At the DD-PBE0 on HSE06 geometries level, a Ni substitutional (Ni<sub>Si</sub>) in diamond cubic Si (#227) (charge -1, spin 1/2, about Cs symmetry, nucleus: Si with 1 Ni at 2.24 Å and 3 Si at 2.30 to 2.38 Å, 2.24 Å from the atom with the most spin) (remark: not the lowest state that a search found; the ground state is unsure; the isotropic part lacks core polarization) shows a Si-29 contact hyperfine constant of 10.6 MHz and an anisotropic ²⁹Si hyperfine constant b (A∥ = a + 2b) of 0.64 MHz.